formula  system  theory  remark  enthalpy relative to the separated reactants at 298 K [kJ/mol]
the product complex of the gas-phase protolysis Sn(N(CH3)2)4 + HCl → Sn(N(CH3)2)3Cl + HN(CH3)2  singlet  PW6B95-D3(BJ)//ωB97X-D3(BJ)  not checked against measurements  -131.2